Simulation summary

| Crystal | System | Functional | Remark | Result |
|---|---|---|---|---|
| aqueous cleavage of the Si-O bond of Si(OH)2-O in the ring Si(OH)2O(SiH2O)2 (a cluster model of strained SiO2) by OH⁻ with N(CH3)4⁺ | 3 further explicit waters, etchant at 1 mol/L, its parts already together, associative path | ωB97M-V/SMD//B3LYP-D4 | this method missed its lab check | electronic energy ΔE of the prereaction complex referenced to the free reactants -99.8 kJ/mol; ΔEel(separated reactants → TS1, Si–O formation + 2 H transfers) -43.4 kJ/mol; electronic energy of the adduct intermediate relative to the separated reactants -90.2 kJ/mol; TS2 electronic energy (Si-O bond breaks, vs. free reactants) -68.7 kJ/mol; product complex (PC) electronic energy relative to infinitely separated reactants -106.3 kJ/mol |
| ZrO₂(-111) (monoclinic, clean surface) | ordered monolayer of the carboxylic acid C13H23F3O2 (R-COOH → RCOO* + H*, R = 12,12,12-trifluorododecyl, H* on a surface anion), 4.51 molecules per nm², 2 per cell | BEEF-vdW on rev-vdW-DF2 geometries | not checked against measurements | grafting energy per molecule from the vapour onto the ungrafted surface (favourable when negative) -1.91 eV |